DFT results

Al₂GaB₂N₅ (R3m, #160), R3m order with 0% unlike pairs / r²SCAN / total energy with respect to the R3m configuration with 25% unlike-atom pairs: -8.553 meV atom⁻¹
AlGaP₂ (R3m, #160), R3m order with 50% unlike pairs / GFN1-xTB (tight binding) / total energy with respect to the R3m configuration with 25% unlike-atom pairs: -16.80 meV atom⁻¹